Computed values

r²SCAN+rVV10 run on Ge3Sb2SeTe5 in Cm, neutral Cu interstitial, 33-atom simulation cell finished: maximum atomic displacement in the host lattice = 0.700 Å
DFT (PBEsol) run on Ni-Al compound Ni7Al in I4/mmm finished: bulk elastic modulus = 217 GPa
DFT (PBEsol) run on strontium hafnium sulfide (Sr2Hf3S8) in C2/m, O substituting for S (site 2 of 3), 1-in-16 replacement finished: substitution energy = -2.38 eV
SOGGA run on Lu-Ag compound LuAg5 in C2/m finished: ΔEf = -0.12 eV atom⁻¹
DFT (r2SCAN) run on famatinite-type Cu3AsSe4, Sc substituting for Cu (site 1 of 2), 1-in-12 replacement finished: near-Fermi-level density of states (DOS, window half-width ≈ 0.4 eV) = 0.381 states/eV per atom
WC run on Cs-Rb-Au-Bi compound Cs3Rb2AuBi2 in R-3m finished: computed widest gap in the density of states around EF = 0.348 eV, computed energy gap between occupied and unoccupied states = 0.348 eV
MACE-MPA-0+D3(BJ) (machine-learned potential) run on Cu4Sb4Se3STe4 in Pm finished: V/N = 24.5 Å3/atom
DFT (PBEsol) run on Ag-Cu-Au-Sn compound AgCuAu2Sn2 in Immm, (100) surface, 4.0 Å thick film finished: surface energy γ = 0.84 J m⁻²
PET-MAD-S 1.6 (machine-learned potential) run on Ir3Sc3Ge2Si in P31m, neutral vacant Ge site, supercell size: 27 atoms, reference: pure elements finished: formation energy = 2.54 eV
DFT (PBEsol) run on D024 Pt3Ti in P63/mmc, Lu substituting for Ti (site 2 of 2), 1-in-8 replacement finished: near-Fermi-level density of states (DOS, window half-width ≈ 0.4 eV) = 0.472 states/eV per atom
DFT (r2SCAN) run on ruthenium aluminum germanide (Ru3Al2Ge) in P2/m finished: near-Fermi-level density of states (DOS, window half-width ≈ 0.4 eV) = 0.549 states/eV per atom
PBEsol+DMFT run on Co-Pt compound Co2Pt, (001)-oriented film, about 11 Å thick, with rhodium in place of the outermost cobalt finished: largest screened d-shell local moment in the paramagnetic phase = 1.054 Bohr magnetons, largest unscreened (instantaneous) d-shell local moment = 1.722 Bohr magnetons, quasiparticle mass renormalisation = 2.310